| crystal | symmetry | system | method | remark | result |
|---|---|---|---|---|---|
| ordered Mg0.25Hg0.25Zn0.5Se | P-4m2 | -1.5% biaxial strain in the (001) plane | r2SCAN50 | doubtful: differences from other cells or methods may come from unequal k-meshes, smearings or other settings | calculated band gap 4.0 eV |
| ordered Sn0.375Si0.125Ge0.5 | Amm2 | - | r2SCAN+rVV10+SOC | - | density of states within about 0.2 eV of the Fermi level 0.045 states/eV per atom |
| In2Ga3AsBi4 | R3m | - | DFT-PBEsol | - | elastic constant C44 16.69 GPa; Poisson's ratio (Hill average) 0.316; longitudinal speed of sound in a polycrystal 3.074 km/s; transverse speed of sound in a polycrystal 1.595 km/s; elastic Debye temperature 167.1 K |
| zinc-blende AlP | F-43m | -1.6% biaxial strain in the (111) plane | GFN1-xTB (tight binding) | - | volume 21 Å³/atom |